Computed values

crystal & method & shortest interatomic distance to Te at the top of the lowest hopping barrier [Å] & transition-state height above the clean surface's topmost atom, for the lowest-barrier hop [Å] & Bader charge at the transition state for the most favourable hop [e] & absolute value of the Hirshfeld-projected spin moment on the adatom, easiest-hop TS [μB] \\
\hline
single Na adatom on monolayer MoTe2 & r2SCAN+rVV10 & 2.99 & 2.33 & 0.88 & 0.00 \\